Calculated properties

compound; space group; theory; total magnetic moment per atom [μB/atom]
CsNiWCl6; Pmma, orthorhombic; r2SCAN+U+rVV10; 0.00